Computed values

Formula, Symmetry, Theory, Remark, ΔHf [eV/atom]
Li2Ba7Pb2P12O40, P-1, vdW-DF-cx, -, -2.66
W₂TiS₂Se₄, "P3m1, #156", r2SCAN+rVV10, doubtful: it includes the strain energy of another functional's geometry, -0.87
Mn₃FePdNi₃, "P4mm, #99", DFT-HSE06, doubtful: it includes the strain energy of another functional's geometry, -0.32
NiMoH₆, "R3̄m, #166", DFT-r2SCAN, -, 0.37
VCoSi, "R3̄m, #166", SevenNet-l3i5 (machine-learned potential), -, -0.16
Ru₆Pd₅Ni, "Immm, #71", mBEEF, doubtful: it includes the strain energy of another functional's geometry, 0.28
Y₂BiTe, "Fd3̄m, #227", PET-OMat-S (machine-learned potential), -, -1.13
Y₃CuS₆, "P1̄, #2", DFT-r2SCAN, -, -1.78